Calculated properties

r2SCAN+rVV10 run on Ir(111) (clean surface), surface Ir atom (bonded to 9 Ir, and to Cl of the adsorbate; level with the adsorbate-free surface's top heavy atom; one of 3 alike) beside the adsorbed product of the step TiCl4 → TiCl3* + Cl*, coverage 0.98 per nm² (remark: the product may have lower forms) finished: shortest Ir–Ir bond length = 2.63 Å, Ir-Ir bond length (max) = 2.80 Å, substrate–adsorbate bond distance d(Ir–Cl) = 2.52 Å
DFT (r2SCAN) run on amorphous In-Zn oxide (In:Zn = 1:1), Zn atom (bonded to 4 O; 2.70 Å from the defect) at an O vacancy with one H 2.2 Å away (charge -1; as H on metal; the missing O was bonded to 2 In and 1 Zn; the metals nearest to the vacant site are Zn at 1.7 Å, In at 1.7 Å, In at 1.9 Å, Zn at 3.1 Å and Zn at 3.5 Å) (remark: such values missed their lab check; a learned potential made the glass; it may ionize in a larger cell; metals trap two of the electrons, and in HSE06 such forms are almost never as stable as charge +1) finished: ⁶⁷Zn NMR quadrupolar coupling parameter C_Q = -16.7 MHz, quadrupole asymmetry parameter η = 0.83
optB86b-vdW on r2SCAN geometries run on WSi₂ (I4/mmm), Ge diffusion via vacancies, on Si's site, paired with a vacancy of Si (remark: the same calculation in r2SCAN missed its lab check; may not be converged with the cell's size) finished: diffusion activation energy at constant vacancy concentration = 0.54 eV
transition-state theory on RPBE//r2SCAN+rVV10 run on LaF₃(0001) surface, ligand transfer F* + Zn(CH3)2 → CH3* + ZnF(CH3), which hands CH3 to a top La atom (originally bonded to 9 F), 1.33 nm² cell (remark: r2SCAN+rVV10 missed its lab check on barriers; a lower path may exist) finished: log10 of the rate per empty site in s⁻¹ for gas-phase reactant at 1 Torr crossing the barrier at 150 °C = -22.9, log10 of the rate per empty site in s⁻¹ for gas-phase reactant at 1 Torr crossing the barrier at 250 °C = -18.2, log10 of the rate per empty site in s⁻¹ for gas-phase reactant at 1 Torr crossing the barrier at 350 °C = -15.0
RPBE ΔSCF on r2SCAN+rVV10 geometries run on Pt(111) (clean surface), Cl atom (bonded to 3 Pt of the surface; one of 2 alike) of the adsorbed product of the step SiH2Cl* → SiH2* + Cl* (earlier: SiH2Cl2 dissociates at its bond to Cl), coverage 0.94 per nm² (remark: not checked against measurements; the program warned about the relaxation's electronic state; the product may have lower forms) finished: BE(Cl 2p3/2) + Φ(adsorbate-free surface) − BE(Cl 2p3/2, Cl bonded to Si in SiH₂Cl₂ gas) = -2.51 eV
r2SCAN+rVV10 run on free-standing h-BN monolayer with an Zr adatom (remark: the conduction band edge is a weakly bound state; such values missed their lab check) finished: (2+/+) charge transition level below the CBM = 6.84 eV, (+/0) charge transition level below the CBM = 3.28 eV
r2SCAN+rVV10 run on vitreous Al₃O₃N, reaction Al-O + HBr → Al-Br + H-O of one molecule with one Al-O bond, at one 1.79 Å bond picked as typical, with the attacked Al bonded to 2 O and 2 N, and the leaving O to 3 Al at angles of 119° and 139° to the bond (remark: this method missed its lab check on reaction energies; a learned potential made the glass; other bonds change too; the search is unsure in glasses with a metal; the molecule falls apart with no barrier; includes a lasting rearrangement of the glass) finished: ΔrE relative to the infinitely separated molecule and glass, negative if exoergic = 3.79 eV
PBEsol on HSE06 geometries run on wurtzite GaN (P63mc), Ca on Ga's site next to S on N's site, charge +1, spin 1/2, about Cs symmetry finished: integrated spin density summed over all Ca sites = 0.03 electrons, integrated spin density summed over all Ga sites = 0.00 electrons, integrated spin density summed over all N sites = 0.96 electrons, integrated spin density summed over all S sites = 0.01 electrons